Computed values

GGA-PBEsol gives VRh2Ga in I4/mmm a mean atomic volume of 13 A^3/atom.
r²SCAN predicts that monoclinic magnesium germanium phosphide in Cm, #8 has a theoretical density of 2.937 g/cm^3 and a nearest-neighbor distance averaged over all atoms of 2.336 Å. Experimentally, MgGeP2 (sphalerite, F-43m) has a density of 2.92 g/cm³ (298 K, X-ray).
r²SCAN gives NbCr3C4 in Pm-3m (-3% biaxial strain in the (001) plane) a near-Fermi-level density of states (DOS, window half-width ≈ 0.2 eV) of 0.529 states/eV per atom, a spin polarization around the Fermi energy of 72.69 % and a highest spin moment of any atom of 2.038 μB.
MACE-MPA-0 (machine-learned potential) predicts that orthorhombic NiGe3S4 in Pmmm, #47 has a formation energy from the elements of -0.2 eV atom⁻¹.